TiF4 (Pnma): calculated and measured properties

### Density
| source | value | notes |
|---|---|---|
| r²SCAN+rVV10 | 3.07 g/cm³ | calculated |
| lab | 2.798 g/cm³ | 293.7 K |
| lab | 2.79 g/cm³ | - |

### Cohesive energy
| source | value | notes |
|---|---|---|
| r²SCAN+rVV10 | 5.34 eV/atom | calculated |
| lab | 5.06 eV per atom | heats of formation |

### Formation energy
| source | value | notes |
|---|---|---|
| r²SCAN+rVV10 | -3.647 eV/atom | calculated |
| lab | -1649.3 kJ/mol, or -3.4188 eV/atom | formation enthalpy, 298.15 K |